{"compound": "transition state for the gas-phase silylation reaction ZrF4 + SiH2Cl2 → Zr(SiHCl2)F3 + HF", "system": "singlet path", "method": "ωB97X-D3(BJ)", "incipient H–F bond distance [angstrom]": 1.05, "Mayer bond order of the forming H-F bond": 0.61}
{"compound": "RuHF4 + H2 → RuH2F3 + HF TS (protolysis, gas phase)", "system": "doublet path", "method": "ωB97X-D3(BJ)", "remark": "spin-contaminated", "incipient H–F bond distance [angstrom]": 1.35, "Mayer bond order of the forming H-F bond": 0.23}